With rev-vdW-DF2, we obtain for the band of the bend of CH bonded to two C and Ru (the 2nd highest in wavenumber of 6 such; one mode per cell) at the reacting site before the step O-Ru(C5H5)(CO)2* + H2O → O-Ru(OH)(CO)2* + CpH (earlier: RuCpEt(CO)2 binds at O-H and loses Et as C2H6) on (101)-oriented alpha-cristobalite SiO₂ with 4.9 Q3 Si-OH surface sites per nm² (1.6 nm² cell) (remark: not checked against measurements) an IR intensity per cell from the dynamic dipole normal to the surface of 0.0 km/mol.

With DFT (PBEsol), we obtain for randomly placed W atoms on Ru sites in Ru [P63/mmc] (12.0 per 100 lattice sites) a typical dNN(W–W) of 2.75 Å, a typical distance d(W–Ru) to the closest Ru atom of 2.62 Å and a typical dNN(Ru–Ru) of 2.62 Å.

With DFT (r2SCAN), we obtain for an In atom (neighbours O at 2.04, 2.10, 2.11, 2.12 and 2.22 Å; nearest metal Ga at 3.09 Å) in In-Ga-Zn oxide (amorphous, 1:4:1 metal atomic ratio) (defect-free, quenched sample 3) (remark: not checked against measurements; a learned potential made the glass) an initial-state ΔBE(In 1s) vs. the In mean in the defect-free film of -0.01 eV.

With harmonic transition-state theory on rev-vdW-DF2, we obtain for the reaction MoO2(acac)2* → MoO2(acac)* + acac* on Mo(110) precovered with 4.6 O per nm² (1.75 nm² cell, acac: acetylacetonate) (remark: this method missed its lab check on clean surfaces' barriers; DFT didn't follow the whole path; may be too fast, as any rise to the separated fragments isn't counted; further bonds break past the saddle) a decadic logarithm of the forward rate coefficient in s⁻¹ at 200 °C of 3.1, a decadic logarithm of the forward rate coefficient in s⁻¹ at 300 °C of 4.8, a decadic logarithm of the forward rate coefficient in s⁻¹ at 400 °C of 6.1 and a base-10 logarithm of the reaction probability per incident gas molecule at 300 °C, if not blocked by the layer of 0.0.

Calculations on the Si_{Ga}-V_{Ga} complex in GaN (net spin 1 μB at charge +1 and 2 μB at charge 0) with DD-r2SCAN (remark: the spin is unsure; may be a broken-symmetry spin state; such values missed their lab check) yield a photon energy of vertical emission on electron capture at charge +1, if radiative of 1.87 eV, a vertical electron photoionization energy of the defect in charge state 0 of 3.08 eV, a classical (Franck-Condon) emission energy for radiative hole capture at charge 0 of 0.61 eV and a vertical hole photoionization energy of the defect in charge state +1 of 1.82 eV.

With DFT (r2SCAN), we obtain for Sn solute at the Σ3 (111)[11̄0] STGB in fcc Rh (one solute atom per 0.75 nm²) (remark: not checked against measurements; the host has moments that may be an artifact) a solute energy at the most stable free-surface site on either side of the fracture, relative to substitutional solution in bulk Rh (negative = segregates) of -1.34 eV.

With DFT (r2SCAN), we obtain for Ti substituting for Sc at the coincidence interface of Al3Sc(111) with Ti-terminated TiN(111) (one solute atom per 0.87 nm², matched at 1:4 surface cells, rotated by 0°, TiN strained by -3.4% and -3.4%) (remark: not checked against measurements; an idealized interface, with no sites tried inside the TiN) a minimum segregation energy over all sites, relative to a substitutional site in bulk Al₃Sc (negative if bound) of -0.30 eV.

With CCSD(T) with measured sublimation enthalpies and rev-vdW-DF2's formation energy of the solid, we obtain for the reaction Ti(N(CH3)2)3Cp(g) + 13 AlH(CH3)2(g) → Al3Ti(s) + Al(CH3)2Cp(g) + 9 Al(CH3)3(g) + 3 HCN(g) + 19/2 H2(g) a ΔrH(298 K) of -0.97 eV.

Calculations on polar orthorhombic (Pca21) ZrO₂ (clamped to the polar phase's (101) plane at -1% biaxial strain, in its own lowest orientation) with DFT-LDA (remark: not checked against measurements) yield a smallest of the three pseudocubic lattice parameters of 4.966 Å, an intermediate edge length of the pseudocubic cell of 5.026 Å and a length of the longest pseudocubic cell edge of 5.213 Å.

Calculations on the In_{Hf}-Ta_{Hf} complex in monoclinic HfO₂ [P2₁/c] (in its lowest form at each charge) with hybrid DFT (HSE06) (remark: not checked against measurements) yield a defect relaxation volume for q = 0 of -0.9 Å³, a formation energy sensitivity to equibiaxial tensile strain in the (001) plane for the defect with charge 0, ∂E_form/∂ε of 35 meV/% and a slope of defect formation energy vs. axial tensile strain, uniaxial stress in the [100] direction, q = 0 of 8 meV/%.

Calculations on a recoiling As atom in InGaAs2 (CuAu-ordered zinc blende structure, bonded to 2 Ga and 2 In, 144-atom cell at 0 K, kicked along [1 -0.15 -0.7], 42° from pointing at a bonded neighbour, on a line that passes 1.1 Å from the As atom 4.2 Å ahead) with r2SCAN molecular dynamics (remark: not checked against measurements; from the kinematics of one head-on collision with a free atom) yield a threshold Xe ion energy for any lasting displacement damage of 16.2 eV and an electron beam energy threshold for any lasting displacement damage of 375 keV.

With r2SCAN on HSE06 geometries, we obtain for the Sn_{P} defect in GaP (charge 0, spin 1/2, about C1 symmetry) a total net spin on gallium atoms of 0.30 electrons, a total net spin on phosphorus atoms of 0.44 electrons and a total net spin on tin atoms of 0.26 electrons.

With HSE06 on r2SCAN+rVV10 geometries, we obtain for 2H-MoS₂:Sb (P63/mmc, [Sb] = 7.7×10²⁰ cm⁻³, 2.08% of S sites) (bulk layered crystal, periodic array of neutral dopants, at the undoped r2SCAN+rVV10 lattice, no spin-orbit coupling) (remark: not checked against measurements) a theoretical host bandgap before doping of 1.489 eV.

With DFT (r2SCAN), we obtain for the Ti_{Hf}-Hᵢ complex in ordered Hf₀.₅Zr₀.₅O₂ [Pc] (polar orthorhombic phase, Hf and Zr in alternate (001) planes, charge +1, atom: O with 1 H at 0.97 Å, 1 Ti at 2.12 Å, 1 Hf at 2.29 Å and 1 Zr at 2.39 Å, 1.0 Å from the defect) a ground-state Bader charge of O of -1.33 e and a change in O Bader charge relative to the perfect crystal of -0.01 e.

With transition-state theory on r2SCAN+rVV10, we obtain for a single Pt adatom on Cu(110) under 3% of biaxial compression (remark: not checked against measurements; the adatom is metastable, as it's lower once it enters or rearranges the surface; the prefactor is assumed, and may be tenfold off) an exchange rate per path with a surface atom at 25 °C of 2.9e+09 s⁻¹, an exchange rate per path with a surface atom at 100 °C of 1.1e+10 s⁻¹ and an exchange rate per path with a surface atom at 250 °C of 4.7e+10 s⁻¹.

With rev-vdW-DF2//r2SCAN+rVV10, we obtain for the reaction O-H* + Ga(acac)3 → O-Ga(acac)2* + Hacac (first ligand exchange) on hydroxylated beta-Ga₂O₃ (010) surface with 5.8 terminal and 5.8 bridging OH groups per square nanometre (1.37 nm² cell) (remark: r2SCAN+rVV10 missed its lab check on barriers) a transition-state energy relative to the adsorbed state of 0.90 eV, a saddle-point energy relative to the separated reactants of -0.28 eV and a reverse barrier (from the adsorbed state) of 0.83 eV.

With BEEF-vdW on rev-vdW-DF2 geometries, we obtain for an ordered monolayer of the carboxylic acid C13H10O2 (R-COOH → RCOO* + ½ H2, R = biphenyl-4-yl) on bare Al(111) surface (3.63 molecules per nm², 1 per cell) (remark: this kind of calculation missed its lab check; such changes were mostly too negative; a thicker slab binds a little more weakly) a change in work function after coating (Δφ) of -1.22 eV.

With RPBE, we obtain for diffusion of the pair of substitutional Cu and a vacancy on Ru sites along the Σ3 (112)[11̄0] symmetric tilt grain boundary in CsCl-type RuAl (remark: not checked against measurements; a path might leave an antisite behind) a migration barrier along [111̄] of 2.76 eV, a lowest-direction migration energy relative to bulk of 0.08 eV and a migration barrier in the easiest direction minus the bulk's, plus the segregation energy of -0.25 eV.

With LAK on r2SCAN geometries, we obtain for a Zn atom (bonded to 4 O at 1.91 to 2.09 Å) (the higher in coupling of 2 such) in In-Ga-Zn oxide (amorphous, 1:1:4 metal atomic ratio) (defect-free, quenched sample 6) (remark: such values missed their lab check; a learned potential made the glass) a ⁶⁷Zn quadrupole coupling C_Q (eQV_zz/h) of 23.3 MHz.

With hybrid DFT (HSE06), we obtain for the La_{Ga} defect in luzonite Ga₀.₇₅Al₀.₂₅As (an ordered alloy, with the pure elements as reservoirs) (remark: a hybrid suits this metal reservoir poorly; not checked against measurements) a midgap formation energy of 0.16 eV, a ground-state defect charge for EF − EV = Eg/2 of 0.00 e and an E_f(q = 0, EF = E_VBM) of 0.16 eV.

Calculations on SiH₃CH₃* → CH₃* + SiH₃* on the Ni/Si-terminated NiSi(111) surface with 0.6 iPr-dad nm⁻² preadsorbed (1.54 nm² cell, iPr-dad: 1,4-diisopropyl-1,4-diazabutadiene) with harmonic transition-state theory on r2SCAN+rVV10//rev-vdW-DF2 (remark: the same calculation in rev-vdW-DF2 missed its lab check on clean surfaces' barriers; an adsorbed state may be short-lived; a lower path, on which other bonds change too, may exist) yield a decadic logarithm of the forward rate coefficient in s⁻¹ at 200 °C of -6.5, a decadic logarithm of the forward rate coefficient in s⁻¹ at 300 °C of -3.4 and a decadic logarithm of the forward rate coefficient in s⁻¹ at 400 °C of -1.2.

Calculations on Cr substituting for Si at the C core of the Lomer edge dislocation in SiC [F4̄3m] (Burgers vector 1/2⟨110⟩, line along ⟨110⟩, glide plane (001), core structure: 5/7 ring, one defect per 12.3 Å of line) with DFT (r2SCAN) (remark: the crystal between the cell's cores is strongly sheared) yield a nearest-neighbor distance of Cr at the dislocation core, charge state 0 of 2.00 Å, a q_Löwdin(Cr) at the dislocation core, defect charge q = 0 of 1.14 e, a Hirshfeld moment on the Cr atom at the dislocation core (q = 0) of 2.19 μB, a distance of the lowest-energy site from the dislocation core centre, charge state 0 of 3.1 Å and a Voronoi excess volume, before segregation, of its most favourable core site at charge 0 of 19.8 %.

Calculations on the aqueous conversion of [Bi(CH3N5)(OH)2(H2O)3]⁺ (octahedral, singlet, ligand bound by 1 ring N, protonated at ring N) to [Bi(CH3N5)(OH)2(H2O)2]⁺ (square pyramidal, singlet, ligand bound by 1 ring N, protonated at ring N) (balanced by liquid water; ligand, in any protonation state: 5-aminotetrazolate) with ωB97M-V/SMD//B3LYP-D4 with 12 explicit outer waters and a learned potential's vibrations (remark: not checked against measurements; unsure by about 10 kJ/mol) yield a standard Gibbs free energy change at 25 °C of 8.0 kJ/mol.

With ωB97X-D3(BJ), we obtain for an intermediate of the gas-phase insertion YCl3 + SiF2 → Y(SiClF2)Cl2 (singlet, with both the old and the new bonds, off the path) a r(Y–Cl) of the scissile bond of 2.62 Å, a Mayer bond order of the Y–Cl bond broken in the reaction of 0.52, a r(Y–Si) for the bond made in the reaction of 3.06 Å, a Mayer bond order (MBO) of the Y–Si bond created during the reaction of 0.06, a r(Si–Cl) for the bond made in the reaction of 2.37 Å and a Mayer bond order (MBO) of the Si–Cl bond created during the reaction of 0.66.

Calculations on the reaction Si-Si + H2S → Si-SH + H-Si of one molecule with one Si-Si bond in silicon (amorphous, hydrogenated, 10 at.% H, cell formula H₁₂Si₁₀₈) (at one 2.41 Å bond picked as typical, with the attacked Si bonded to 4 Si, and the leaving Si to 4 Si at angles of 90°, 107° and 118° to the bond) with rev-vdW-DF2 on r2SCAN+rVV10 geometries (remark: barely checked against measurements; a learned potential made the glass; some cells of the glass have a lower form; probably about 0.2 eV too low, to judge by coupled cluster on molecules) yield an energy of the transition state with respect to the separated reactants (free molecule and glass) of 1.43 eV.

With HSE06 ΔSCF, we obtain for an O atom (bonded to 3 Al at 1.80 to 1.95 Å and 1 Zr at 2.49 Å; 2.2 Å from the defect's centre; 1.8 Å into the amorphous Al2O3 from the interface) at an O vacancy (charge 0; 3.0 Å into the amorphous Al2O3 from the interface) in a stack of amorphous Al₂O₃ capped with amorphous ZrO₂ (remark: atoms' shifts narrowly missed their lab check; one small model of the interface; includes this model's interface dipole) an O 1s binding energy shift relative to the average inside the defect-free amorphous ZrO₂ of 0.52 eV.

With DFT (r2SCAN), we obtain for Pd migration by the vacancy mechanism in NiSi2 [Fm-3m] (on Si's site, paired with a vacancy of Si) (remark: not checked against measurements; a lower, disordered structure isn't counted; may not be converged with the cell's size) a solute–vacancy binding energy (positive = attractive) of -0.25 eV.

Calculations on an O atom (neighbours Ga at 1.89 Å (which has 6 O), In at 2.23 Å (6 O), In at 2.26 Å (6 O), In at 2.28 Å (4 O); 3.51 Å from the defect) at an O vacancy (charge 0; the missing O was bonded to 2 In and 2 Ga; nearest metals In at 1.7 Å, Ga at 1.7 Å, In at 2.1 Å, Ga at 2.9 Å and Ga at 3.6 Å) in amorphous indium-gallium oxide (2:1 In:Ga) with r2SCAN with a full core hole (remark: such values missed their lab check; a learned potential made the glass; includes a lasting rearrangement of the glass) yield a chemical shift of the O K absorption edge onset vs. the same atom with the defect absent of -0.48 eV and a change in oxygen K-edge X-ray absorption centroid energy from that of the same atom without the defect of 0.13 eV.

With hybrid DFT (HSE06), we obtain for a Si vacancy with added 2 H near the interface of pseudomorphic Si0.5Ge0.5 on Si(001) (3.4 Å into the Si from interface 1) (remark: one site in one model) a total spin magnetic moment (q = -2) of 0.00 μB.

Calculations on reconstructed hydroxylated tetragonal SrTiO₃(001) with SrO termination, μ2-OH bridging two Sr plus lattice OH, after adsorption of 5.0 HF/nm² (1.21 nm² cell) with r2SCAN+rVV10 (remark: a rebuilt layer, which a real surface needn't reach) yield a mean QTAIM (Bader) atomic charge of added F bonded to 2 Sr of -0.84 e and an average F-Sr distance for added F with 2 bonded Sr neighbors of 2.552 Å.

With r2SCAN+rVV10, we obtain for cadmium-doped wurtzite ZnO (8.33% of cation sites) ((0001) film at -1% biaxial strain, one quasi-random Zn44Cd4O48 cell, lowest unconstrained path found for polarization reversal in 48 formula units) a volume per cation site at the transition state of 24.35 Å³, a saddle-point c/a ratio of 1.678 and a theoretical energy gap (at the transition state) of 0.99 eV.

Calculations on the reaction SiH2Cl2(g) → SiH2Cl* + Cl* (dissociative adsorption; SiH2Cl goes to the Ge atom and Cl to the Ga atom) at the two atoms of one dimer (bare Ge and bare Ga) on otherwise H-covered Ge(001) with a (2×1) reconstruction (2.56 nm² cell) with r2SCAN+rVV10 yield a d(Si–Ge) at the TS (bond formed) of 2.76 Å, a d(Cl–Ga) at the TS (bond formed) of 2.48 Å, a transition-state interatomic distance of the Si–Cl bond broken in the reaction of 2.23 Å and a lower bound on the imaginary vibrational wavenumber of the transition state of 101 1/cm.